Simulation summary

| Formula | Case | Method | Remark | Hirshfeld moment of Ag [μB] | Net spin moment [μB] |
|---|---|---|---|---|---|
| one Ag atom on free-standing monolayer 1T-HfS2 with two S vacancies, one in each face and as close as they can be | at the transition state for passing through | r2SCAN+rVV10 | the spin state depends on the k-mesh | 0.01 | 1 |